Calculated properties

Formula  Symmetry  System  measured  Method  Remark  Result
K2Mg2AsSb  P4mm  -  -  HSE06  -  computed smallest direct gap 1.791 eV
KRbCrH5  Pmmm  -  -  HISS  not the ground state  computed band gap 3.94 eV
Be3CdS4  P-43m  -  -  PET-OMat-S (machine-learned potential)  -  energy of mixing from CdS and BeS in the F-43m structure 111.9 meV/atom
Cs2AgCl7  I4/mmm  +0.8% [001] uniaxial strain  -  MACE-MPA-0 (machine-learned potential)  -  energy relative to the unstrained cell 0.280 meV/atom; uniaxial stress, positive in tension 0.322 GPa
SiO2  I-42d  -  SiO2 (amorphous, fused silica): band gap 8.7 eV  r2SCAN  -  computed band gap 6.56 eV
B-Ta2O5  C2/c  under an applied pressure of 3 GPa  Ta2O5 (phase not stated): band gap 4.0 eV (n-type)  HSE06  -  computed band gap 4.80 eV
IrRh3  Cmmm  -  -  PBEsol+DMFT  -  largest lasting moment of a d shell in the paramagnet 0.131 μB; largest instantaneous moment of a d shell 1.311 μB; mass enhancement of the quasiparticles 1.158
Cs2TiCl4Br2  C2/m  at the lattice parameters of Cs2HfCl4Br2  -  vdW-DF2  without LO-TO splitting  highest zone-center phonon 290 cm⁻¹
cubic CaSiO3 perovskite  Pm-3m  +1.5% biaxial strain in the (110) plane  unstrained CaSiO3 (pseudo-wollastonite (α)): static permittivity 6.82 (ceramic, microwave frequency)  LDA  -  static dielectric constant 22.8
TaTiC  Cm  -  -  PBEsol  -  elastic Debye temperature 446.1 K
InGa4P5  R3m  +1% [0001] uniaxial strain  -  r2SCAN  -  volume 21.4 Å³ per atom
CuPt4Al5  P4/m  -  -  r2SCAN  -  formation energy -0.86 eV per atom